Within r²SCAN, YBiP2O8 (I-4m2, #119) is found to have an average Bader volume per Y atom of 12.1 Å³, an average Bader volume per Bi atom of 15.6 Å³, an average Bader volume per P atom of 2.8 Å³ and an average Bader volume per O atom of 14.6 Å³.
Within r²SCAN, Pd2AgTl (P4/mmm) is found to have a cell volume per atom of 17 Å^3/atom.
Within r²SCAN shifted to the HSE06 gap, W2UAg2O10 (Pnma, #62) is found to have an absorption threshold for vertical transitions at α = 1 μm⁻¹ of 2.81 eV, a computed onset energy in excess of the band gap Eg of 0.09 eV, an absorption threshold for vertical transitions at α = 10 μm⁻¹ of 3.60 eV, an absorption coefficient at 589 nm from direct transitions of 0.00 per μm and a maximum theoretical PV efficiency for a 0.5-micrometer-thick absorber (direct absorption only) of 6.5 %.
Pd4Y (Imma, #74) was studied in r²SCAN, where its imaginary part of the interband dielectric function at 0.5 eV equals 32, its imaginary part of the interband dielectric function at 0.75 eV equals 32, its imaginary part of the interband dielectric function at 1 eV equals 32, its imaginary part of the interband dielectric function at 1.25 eV equals 24, its imaginary part of the interband dielectric function at 1.5 eV equals 25 and its imaginary part of the interband dielectric function at 2 eV equals 21.
Within r²SCAN, ordered Ag3In0.5Ga0.5 (R-3, #148) is found to have an average Bader volume per Ag atom of 18.5 Å³, an average Bader volume per In atom of 19.2 Å³ and an average Bader volume per Ga atom of 16.9 Å³.
MgTlTeI (P3m1, #156) was studied in r²SCAN+rVV10, where its energy above hull (E_hull) equals 55 meV atom⁻¹, its cohesive energy Ec equals 2.85 eV per atom, its ρ equals 5.41 g cm⁻³ and its ΔHf (incl. SOC) equals -0.777 eV per atom.
Within r²SCAN+U, Co2Mn3CrP6O24 (P1, #1) is found to have a net magnetization of 0.2 μ_B/atom.
Within r²SCAN+U, FeNi2Na2O6 (C2/m, #12) is found to have a density-of-states mass of conduction electrons of 13 m0, a conduction-band effective DOS at 300 K of 1.2e+21 cm^-3, an energy of the next same-spin conduction band above the lowest conduction band of 0.05 eV, a hole effective mass mh* of 12 m0, a mdh* of 12 m0 and a Nv at 300 K of 1.1e+21 cm^-3.
Within r²SCAN+rVV10, C7H10O5 (P2_1, #4) is found to have an energy above hull (E_hull) of 227 meV atom⁻¹, a cohesive energy Ec of 4.66 eV per atom and a ρ of 1.65 g cm⁻³.
ZnNi6W (P4/mmm, #123) was studied in r²SCAN, where its real permittivity ε′ at 633 nm equals -8.7 and its Im(ε) at 633 nm equals 38.
Within r²SCAN, AlAuCu2 (I4/mmm, #139) is found to have an imaginary part of the interband dielectric function at 0.5 eV of 59, an imaginary part of the interband dielectric function at 0.75 eV of 31, an imaginary part of the interband dielectric function at 1 eV of 13, an imaginary part of the interband dielectric function at 1.25 eV of 16, an imaginary part of the interband dielectric function at 1.5 eV of 25 and an imaginary part of the interband dielectric function at 2 eV of 11.
Nb2BaRb2O7 (C2/m, #12) was studied in r²SCAN, where its density-of-states mass of conduction electrons equals 1.4 m0, its conduction-band effective DOS at 300 K equals 4e+19 cm^-3, its energy difference between the first and second conduction bands equals 0.06 eV, its hole effective mass mh* equals 3.9 m0, its mdh* equals 6.7 m0 and its Nv at 300 K equals 4.3e+20 cm^-3.
Within r²SCAN, Ta2BaAs2 (I4/mmm, #139) is found to have an absorption cross section per unit volume of a small sphere in water from 400 to 700 nm of 12 μm²/μm³ and an absorption cross section per unit volume of a small sphere in water from 700 to 1350 nm of 9.3 μm²/μm³.
Within r²SCAN+rVV10, C18H15FN2O2 (P-1, #2) is found to have an average Bader volume per C atom of 10.0 Å³, an average Bader volume per H atom of 6.5 Å³, an average Bader volume per O atom of 15.7 Å³, an average Bader volume per N atom of 12.6 Å³ and an average Bader volume per F atom of 16.4 Å³.
Within r²SCAN, ordered ZnGa2.25Al2.75 (Cmmm, #65) is found to have a ħω_p (intraband, unscreened) of 7.92 eV, a minimum unscreened plasma energy over polarizations of 7.14 eV, a lowest bulk plasmon energy of 14.40 eV, a −Re(ε)/Im(ε) at a wavelength of 633 nm of 1.6, a solar absorptance αs (opaque) of 10 % and a visible transmittance T_vis at a film thickness of 10 nm of 8 %.
Within r²SCAN, Zn2NiMg8 (C2/m, #12) is found to have a worst-axis ρ0λ of 15.1 ×10⁻¹⁶ Ω m².